DFT results

a-Al0.43Y0.38Hf0.19O1.6
functional: r2SCAN+rVV10
remark: a learned potential made the glass; this method failed its lab check; its conductivities tend to be low
AF thermal conductivity at 300 K: 0.895 W/(m K)
thermal diffusivity at 300 K: 0.375 mm²/s

a-Hf0.31Al0.3Si0.21Y0.18O1.76
functional: r2SCAN+rVV10
remark: a learned potential made the glass; this method failed its lab check; its conductivities tend to be low
AF thermal conductivity at 300 K: 0.792 W/(m K)
thermal diffusivity at 300 K: 0.344 mm²/s